According to one-shot HSE06 on r2SCAN+rVV10 orbitals and geometries, a free-standing (010) film of 6 cation layers cut from polar orthorhombic (Pca21) ZrO2 (polar axis c, with 4 H2O taken up on each face per 27 Å² cell) (remark: this method missed its lab check; some molecules are loosely bound and turn easily; sensitive to the arrangement of H; the k-mesh can miss a band edge) has an ionisation potential from the bulk valence band maximum averaged over the two faces of 8.58 eV.

According to r2SCAN+rVV10, a nonpolar o-phase (Pbcn) HfO2 (111) film with 5 layers of metal ions and vacuum on both sides (Miller indices referred to a 4.9 × 5.7 × 5.2 Å cell, under -3% biaxial strain, clean surfaces) (remark: not checked against measurements; it may have no barrier to the lower form; only metastable; the k-mesh can miss a band edge) has an ionisation energy I measured to the upper of the slab's two vacuum levels of 7.33 eV, a surface ionization potential on the side where the vacuum level lies lower of 6.58 eV, an electron affinity referenced to the higher of the slab's two vacuum levels of 3.17 eV, a depth of the conduction band minimum below the lower of the two surface vacuum levels of 2.42 eV and a calculated band-gap energy (counting any surface states) of 4.2 eV.

According to r2SCAN+rVV10, a freestanding Hf0.5Zr0.5O2 membrane with (111) faces and 6 cation layers, derived from the polar oIII polymorph (Pca2_1) (polar axis c, Hf and Zr in alternate planes, with 1 × (OH⁻ added on the positive face and H⁺ added on the negative face), doped with 2 Y for Hf and 1 O vacancy per 45 Å² cell, dopants in the middle layers) (remark: not checked against measurements; the doped film is only metastable; sensitive to the arrangement of H; the k-mesh can miss a band edge) has an ionization energy at the positive polar face of 6.58 eV, an ionisation potential at the negatively polarised face of 5.86 eV, an electron affinity of the positive polar surface of 2.89 eV, an electron affinity E_vac − EC on the side with negative bound polarization charge of 2.17 eV and a calculated band-gap energy (counting any surface states) of 3.7 eV.

According to r2SCAN+rVV10, a free-standing α-Ga2O3(11-20) thin film (corundum, R-3c, 4 cation layers) (orientation given in the axes of a 5.0 × 5.0 × 13.4 Å cell, both faces clean) (remark: not checked against measurements; the k-mesh can miss a band edge) has an E_vac − E_VBM averaged over both surfaces of 7.45 eV, an E_vac − E_CBM averaged over both faces of 4.99 eV and a calculated band-gap energy (counting any surface states) of 2.5 eV.

According to r2SCAN+rVV10, an isolated slab of 6 cation layers cut parallel to the (100) plane of β-Ga2O3 (space group C2/m) (indexed on a 12.2 × 3.0 × 5.8 Å cell, 2×1 cell, bare, doped with 1 Si for Ga and 1 N for O per 35 Å² cell, dopants in the outermost cation layer) (remark: not checked against measurements; the k-mesh can miss a band edge) has an E_vac − E_VBM at the surface closest to the dopants of 6.57 eV, an ionization energy at the surface far from the dopants of 5.96 eV, an electron affinity χ on the dopant side of 4.98 eV, an electron affinity of the far surface of 4.37 eV and a calculated band-gap energy (counting any surface states) of 1.6 eV.

At the one-shot HSE06 on r2SCAN+rVV10 orbitals and geometries level, a freestanding (-111)-oriented monoclinic ZrO2 (P21/c) thin film with a thickness of 6 cation layers (adsorbate-free, 2 Ga substituted for Zr and 1 O removed per 44 Å² cell, Ga one cation layer below the outermost) (remark: not checked against measurements; the k-mesh can miss a band edge) shows an E_vac − E_VBM at the surface closest to the dopants of 7.70 eV, an ionization energy at the surface far from the dopants of 7.59 eV, an electron affinity χ on the dopant side of 2.60 eV, an electron affinity of the far surface of 2.49 eV and a calculated band-gap energy (counting any surface states) of 5.1 eV.

At the r2SCAN+rVV10 level, an isolated slab of 6 cation layers cleaved from bulk rutile TiO2 (P42/mnm) along the (101) plane (2×1 surface cell of 50 Å², each face with 1 units of 3 O exchanged for 2 N) (remark: not checked against measurements; the k-mesh can miss a band edge) shows an E_vac − E_VBM averaged over both surfaces of 7.37 eV, an E_vac − E_CBM averaged over both faces of 5.04 eV and a calculated band-gap energy (counting any surface states) of 2.3 eV.

At the one-shot HSE06 on r2SCAN+rVV10 orbitals and geometries level, a freestanding Hf0.5Zr0.5O2 membrane with (101) faces and 8 cation layers, derived from the polar oIII polymorph (Pca2_1) (P ∥ c, alternating Hf/Zr planes, ε_biaxial = -3%, clean) (remark: this method missed its lab check; it may have no barrier to the lower form; only metastable; the k-mesh can miss a band edge) shows an ionization energy from the bulk VBM at the positive polar surface of 6.30 eV and an ionisation energy from the bulk band edge (polarisation's negative face) of 8.79 eV.